| Formula | Symmetry | Case | Functional | Remark | Result |
|---|---|---|---|---|---|
| ZrPt₂O₄ | #88 | (100) face | DFT (r2SCAN) | - | work function 6.0 eV |
| SnCd₅Li₆Sb₄ | #82 | - | r2SCAN+rVV10 | - | volume 23 Å³/atom |
| BiLi₂SbSe₄ | #10 | - | r2SCAN+rVV10 | - | net moment 0.0 μB/atom |
| MoO₂H | #31 | temperature: 300, mass of: H, mass: 16.0 | Boltzmann equation in r2SCAN+U, with H's mass set to 16 | without scattering by spins | lattice thermal conductivity along b at 300 K by the Boltzmann equation in r2SCAN+U, with one element's mass changed 24.97 W/(m K); lattice thermal conductivity along c at 300 K by the Boltzmann equation in r2SCAN+U, with one element's mass changed 28.33 W/(m K) |